With r2SCAN meta-GGA, we obtain for Al5Ca3 (space group Cmcm) an interband ε2 (3 eV) of 14 and an interband ε2 (5 eV) of 3.9.